DFT results

When NiCuAg3 [Cm] is calculated with SCAN (remark: doubtful: it includes the strain energy of another functional's geometry), the E_mix (ref. NiCu4 and NiAg4, both I4/m) is 59.25 meV per atom.